LuSbO4 (I4_1/amd, no. 141)
functional: MS-PBEl
remark: doubtful
direction-averaged hole mass m_h (harmonic mean): 0.944 m₀

NiCuAl4 (C2/m)
functional: r2SCAN+rVV10
atomic volume: 13.6 A^3/atom